Simulation summary

We ran harmonic transition-state theory on RPBE//rev-vdW-DF2 on the reaction Ru(Me-amd)2(CO)2* → Ru(CH3NC(CH3)NCH2)(Me-amd)(CO)2* + H* on Ru(10-15) precovered with 5.9 CO per nm² (1.69 nm² cell, Me-amd: N,N'-dimethylacetamidinate) (remark: any barrier to entering the layer is left out; may be too fast, as any rise to the separated fragments isn't counted) and found that its base-10 logarithm of the reaction probability per incident gas molecule at 300 °C, if not blocked by the layer is -24.4.